First-principles data

rhombohedral ordered Sn0.375Si0.125Ge0.5 (space group R3)
functional: SevenNet-0 (machine-learned potential)
enthalpy of formation: 0.15 eV atom⁻¹

Al4TeSeSO, two-dimensional (2D) nanosheet
functional: MS2
remark: doubtful: it includes the strain energy of another functional's geometry
enthalpy of formation: -1.02 eV atom⁻¹

alpha-Bi2O3 (space group P21/c)
functional: rSCAN
remark: doubtful: it includes the strain energy of another functional's geometry
enthalpy of formation: -1.35 eV atom⁻¹
measured: formation enthalpy = -578 kJ/mol (298 K)

hexagonal ThCoAu intermetallic (space group P63/mmc)
functional: DFT-PBEsol
enthalpy of formation: -0.29 eV atom⁻¹

trigonal Cd2ZnSTe2 (space group P3m1)
functional: PET-MAD-S 1.6 (machine-learned potential)
enthalpy of formation: -0.63 eV atom⁻¹

hexagonal ZrFe6SiGe5 (space group P-6m2)
functional: DFT-PBEsol
enthalpy of formation: -0.40 eV atom⁻¹

CuPt-ordered GaP0.5As0.5
functional: DFT (LDA)
remark: doubtful: it includes the strain energy of another functional's geometry
enthalpy of formation: -0.34 eV atom⁻¹

tetragonal TaNbW3 intermetallic (space group I4mm)
functional: DFT-PBE
enthalpy of formation: -0.09 eV atom⁻¹

rhombohedral Ba2PCl (space group R-3m)
functional: DFT-PBE
remark: doubtful: it includes the strain energy of another functional's geometry
enthalpy of formation: -1.71 eV atom⁻¹

monoclinic Lu2TaAsO8 (space group Cm)
functional: DFT-PBEsol
enthalpy of formation: -2.73 eV atom⁻¹

orthorhombic yttrium gallium aluminum nitride Y3Ga4AlN8 (space group C222)
functional: SevenNet-l3i5+D3(BJ) (machine-learned potential)
enthalpy of formation: -0.87 eV atom⁻¹

monoclinic Sb2S3 (space group C2/m), two-dimensional (2D) nanosheet, 1 layer
functional: PET-OMat-S+D3(BJ) (machine-learned potential)
enthalpy of formation: -0.29 eV atom⁻¹